| Formula | Space group | Case | Functional | Remark | Result |
|---|---|---|---|---|---|
| scandium sulfide Sc4S3 | No. 65 | - | PET-MAD-S 1.6 (machine-learned potential) | - | atomic volume 19.2 Å³/atom |
| VSn2S3Te2Se | Cm | - | r2SCAN+rVV10 | doubtful | density of states within about 0.2 eV of the Fermi energy 0.290 states/eV per atom |
| In2O | P-3m1 | - | SCAN+rVV10 | - | heat of formation -0.80 eV atom⁻¹ |
| GeSi7 | No. 115 | - | GFN1-xTB (tight binding) | - | stiffness matrix element C33 125.2 GPa; stiffness matrix element C44 54.52 GPa; ν_H 0.274; empirically estimated Vickers hardness 6.693 GPa; longitudinal wave velocity of the polycrystalline aggregate 7.523 km/s; transverse elastic wave velocity in the polycrystal 4.200 km/s |
| titanium vanadium tin oxide Ti5VSn2O2 | No. 38 | - | r²SCAN | - | atomic volume 14.7 Å³/atom |
| magnesium mercury zinc telluride Mg2HgZnTe4 | No. 156 | - | HSE06 | - | heat of formation -0.72 eV atom⁻¹ |
| Ti-Nb-Fe compound Ti5NbFe6 | No. 71 | - | PBEsol | - | calculated band gap 0.00 eV |
| C18H16N2O4 | No. 2 | - | r2SCAN+D3(BJ)-ATM | - | calculated band gap 2.75 eV |
| Ta-Rh-Fe compound Ta4RhFe3 | No. 123 | - | r²SCAN | - | calculated density 13.89 g/cm³; average nearest-neighbor distance 2.670 Å; lattice constant a 4.374 Å; cell length c 6.214 Å; average nearest-neighbor distance at the 8-coordinate Rh site 2.708 Å |
| Ti-Co compound TiCo7 | No. 187 | under biaxial strain of -1.5% in the (0001) plane | PBEsol | - | magnetic moment per atom 1.00 μB/atom |
| lanthanum scandium aluminum oxide LaScAl2O6 | No. 44 | under biaxial strain of +0.8% in the (001) plane | r²SCAN | - | lattice constant a 5.342 Å; lattice parameter b 7.473 Å; cell length c 5.202 Å; calculated density 5.337 g/cm³; average nearest-neighbor distance 1.968 Å; d_min(Sc–first shell) 2.147 Å |
| Mn-Fe compound MnFe3 | No. 123 | - | MEAM (force field) | - | energy per atom referenced to the P2/m structure 7.93 meV atom⁻¹ |